Calculated properties

| Formula | Symmetry | System | Method | Result | observed |
|---|---|---|---|---|---|
| SnSeTe | #186 | in the MoSeTe lattice | PBE+D3(BJ) | lowest ω_opt(Γ) (< 0 if imaginary) 39.28 cm-1 | - |
| MgCdSe2 | R3m | on the lattice of MgZnSe2 | DFT-LDA | lowest ω_opt(Γ) (< 0 if imaginary) 11.84 cm-1 | - |
| Lu-Au-Sn compound LuAuSn | #216 | - | r²SCAN | lowest ω_opt(Γ) (< 0 if imaginary) 131.6 cm-1 | - |
| SnPN3 | #38 | - | r²SCAN | lowest ω_opt(Γ) (< 0 if imaginary) -55.91 cm-1; average ε_∞ 4.551; long-wavelength refractive index n_∞ averaged over polarisation directions 2.133 | - |
| CuInSSe | R3m | - | PET-OMat-S (machine-learned potential) | lowest ω_opt(Γ) (< 0 if imaginary) 46.31 cm-1 | - |
| CuCdC2O6 | #148 | - | MACE-MPA-0 (machine-learned potential) | lowest ω_opt(Γ) (< 0 if imaginary) 109.8 cm-1 | - |
| TaSb2VO10 | #38 | - | CHGNet 0.3.0 (machine-learned potential) | lowest ω_opt(Γ) (< 0 if imaginary) -52.96 cm-1 | - |
| hafnium ditelluride (HfTe2) | #164 | (0001) plane strained biaxially by +1% | rev-vdW-DF2 | lowest ω_opt(Γ) (< 0 if imaginary) 88.32 cm-1 | - |
| silicon-III | - | external pressure of 4.5 GPa | r²SCAN | lowest ω_opt(Γ) (< 0 if imaginary) 171.8 cm-1 | - |
| bismuth gallium thallium oxide Bi2GaTlO6 | #187 | - | SevenNet-0+D3(BJ) (machine-learned potential) | lowest ω_opt(Γ) (< 0 if imaginary) 25.19 cm-1 | - |
| GaB3N3P | Pmm2 | - | MACE-MPA-0+D3(BJ) (machine-learned potential) | lowest ω_opt(Γ) (< 0 if imaginary) 43.97 cm-1 | - |
| defect chalcopyrite cadmium indium telluride | - | - | GGA-PBEsol | lowest ω_opt(Γ) (< 0 if imaginary) 45.39 cm-1 | - |
| t-hafnium oxide | - | (001) plane strained biaxially by +4.5% | GGA-PBEsol | lowest ω_opt(Γ) (< 0 if imaginary) -103.8 cm-1; average ε_∞ 5.212; long-wavelength refractive index n_∞ averaged over polarisation directions 2.283; extraordinary minus ordinary refractive index -0.207 | unstrained HfO2 (phase not stated): electronic permittivity = 4 (from refractive index squared), refractive index = 1.95 (infrared) |
| yttrium gallium aluminum nitride YGaAl2N4 | #111 | - | GGA-PBEsol | lowest ω_opt(Γ) (< 0 if imaginary) 169.4 cm-1; average ε_∞ 6.043 | - |
| half-Heusler NbCoSb | - | biaxially strained by +2.4% in the (001) plane, cell otherwise fixed | r²SCAN | lowest ω_opt(Γ) (< 0 if imaginary) 167.3 cm-1 | - |
| Al4Sb3N | #215 | - | r²SCAN | lowest ω_opt(Γ) (< 0 if imaginary) 79.12 cm-1 | - |
| niccolite (nickel arsenide) | - | - | PET-OMAD-S (machine-learned potential) | lowest ω_opt(Γ) (< 0 if imaginary) 130.9 cm-1 | - |
| BaTiO3 | Amm2 | -0.75% uniaxial strain along [001] | GGA-PBEsol | lowest ω_opt(Γ) (< 0 if imaginary) -115.6 cm-1; average ε_∞ 6.118; long-wavelength refractive index n_∞ averaged over polarisation directions 2.474 | unstrained BaTiO3 (P4mm): electronic permittivity = 5.4; unstrained BaTiO3 (orthorhombic, Amm2): refractive index = 2.395 (at 589 nm, least principal value) |
| K2CaH2I2 | #123 | - | SevenNet-0+D3(BJ) (machine-learned potential) | lowest ω_opt(Γ) (< 0 if imaginary) 31.31 cm-1 | - |
| iron telluride (FeTe) | - | sheet | MACE-MPA-0 (machine-learned potential) | lowest ω_opt(Γ) (< 0 if imaginary) 65.32 cm-1 | - |
| LiAg2Al | P4/mmm | +1.5% biaxial strain in the (001) plane | BLYP | lowest ω_opt(Γ) (< 0 if imaginary) 56.74 cm-1 | - |
| Li-In compound LiIn3 | #221 | - | PET-MAD-S 1.6 (machine-learned potential) | lowest ω_opt(Γ) (< 0 if imaginary) 59.67 cm-1 | - |
| Y3In2Al3N8 | Cm | - | PET-OMAD-S (machine-learned potential) | lowest ω_opt(Γ) (< 0 if imaginary) 87.40 cm-1 | - |
| cuprite (cuprous oxide) | - | (111) plane strained biaxially by -1.2% | GGA-PBEsol | lowest ω_opt(Γ) (< 0 if imaginary) 61.12 cm-1 | - |
| As3Se2S | P-3m1 | - | PET-MAD-S 1.6 (machine-learned potential) | lowest ω_opt(Γ) (< 0 if imaginary) 67.84 cm-1 | - |
| Li-Pd-Ga compound LiPdGa2 | #225 | external pressure of 5 GPa | DFT-LDA | lowest ω_opt(Γ) (< 0 if imaginary) 169.3 cm-1 | - |
| Ti4AlN3 MAX phase | - | (0001) plane strained biaxially by -2% | PET-MAD-S 1.6 (machine-learned potential) | lowest ω_opt(Γ) (< 0 if imaginary) 69.70 cm-1 | - |
| ordered Ta0.5Nb0.5N | #25 | - | PET-OMAD-S (machine-learned potential) | lowest ω_opt(Γ) (< 0 if imaginary) 190.8 cm-1 | - |
| Zn3SSeTe | #44 | - | GGA-PBEsol | lowest ω_opt(Γ) (< 0 if imaginary) 55.29 cm-1 | - |
| Pt2Pd | P-3m1 | - | SevenNet-l3i5 (machine-learned potential) | lowest ω_opt(Γ) (< 0 if imaginary) 72.34 cm-1 | - |
| orthorhombic zinc silicon nitride | - | - | GGA-PBE | lowest ω_opt(Γ) (< 0 if imaginary) 136.9 cm-1; average ε_∞ 5.145; long-wavelength refractive index n_∞ averaged over polarisation directions 2.268 | ZnSiN2 (Pna21): refractive index = 2.179 (film, at 676.4 nm, in the basal plane, TE min guided mode, assumed to be n_x) |
| antiperovskite Ca3SbN | - | under uniaxial strain of +2% in the [110] direction | GGA-PBE | lowest ω_opt(Γ) (< 0 if imaginary) 94.57 cm-1 | - |